DFT results

compound  case  method  remark  result
beta-Si3N4  interstitial O, net magnetization 1 μB (q = -1), 0 μB (q = -2)  HISS + one-dimensional multiphonon theory with HSE06 coupling  one charge is never the lowest (negative U); the carrier changes its orbital on the way; one vibration describes it poorly; from an extrapolated curve; near or past the s-wave limit, so it only shows fast capture; such values missed their lab check badly, and real capture can be far faster  direct multiphonon capture cross-section at 300 K (hole capture at charge -2) 1.1e-13 cm²
polar orthorhombic (Pca21) HfO2 with La on 6.25% of the cation sites and Ta on 6.25% of the cation sites  fully relaxed at zero stress, one Hf28La2Ta2O64 special quasirandom structure, uniform switching path that exchanges the polar and spacer layers  DFT (LDA)  not checked against measurements  energy of the reversed state relative to the start, with the dopants left in place -2.9 meV per formula unit; spontaneous polarization (half the charge switched along c) 55.0 μC/cm²